GeSi2N4 in Pm, neutral Si vacancy (site 1 of 4), 28-atom cell, from the pure elements by SevenNet-l3i5 (machine-learned potential) -> formation energy 10.93 eV
wurtzite ZnS in P6₃mc, neutral H interstitial defect, under -0.5% of biaxial strain in the (0001) plane, 36-atom cell, Zn-rich by PBE+D4 (remark: doubtful: it includes the strain energy of another functional's geometry) -> formation energy 2.26 eV
MgCd₂ZnO₄ in Pm, neutral vacancy on the Cd sublattice (site 2 of 2), 32-atom cell, from the pure elements by r2SCAN (remark: doubtful: it includes the strain energy of another functional's geometry) -> formation energy 5.26 eV
Heusler LiAg₂Sn, neutral antisite Li on the Ag sublattice, 32-atom cell, from the pure elements by PBEsol (remark: doubtful) -> formation energy -0.55 eV